Simulation summary

Mn2NbTe6 (C2/m), in the unit cell of NbTi2Te6
functional: HSE06 hybrid DFT
magnetic moment: 0.77 μB/atom